DFT results

Q: What does PET-OMAD-S (machine-learned potential) give for L12 Al3Lu (Pm-3m) (+2% (001) biaxial strain) (remark: without LO-TO splitting)?
A: The highest-frequency Γ mode without LO–TO splitting is 249 cm⁻¹.

Task: estimate the Stillinger-Weber (force field) result for a sheet of MoSSe (strained +1% along both in-plane axes) (remark: without LO-TO splitting).
Answer: highest-frequency Γ mode without LO–TO splitting 490 cm⁻¹

Task: estimate the LDA result for tetragonal SiGe3 (P-4m2) (+1.2% (001) biaxial strain) (remark: without LO-TO splitting).
Answer: highest-frequency Γ mode without LO–TO splitting 397 cm⁻¹

Q: What does PBEsol give for L10 IrV (+0.75% (001) biaxial strain) (remark: without LO-TO splitting)?
A: The highest-frequency Γ mode without LO–TO splitting is 244 cm⁻¹.